First-principles data

| formula | case | functional | remark | transition-state energy relative to the gas-phase reactant [eV] |
|---|---|---|---|---|
| reaction CO* → C* + O* on Al-terminated θ-CuAl2(001) precovered with 10.9 O per nm² | simulation cell of 1.46 nm² in the surface plane | RPBE//rev-vdW-DF2 | the layer has a lower arrangement that the search missed; the saddle has no imaginary mode on a rigid slab; the surface itself rearranges; the layer rearranges into a higher form than its reference, and a lower one may exist; may include a further rebuilding of the surface; any barrier to entering the layer is left out; the saddle is mainly another motion than the bond's breaking | 0.44 |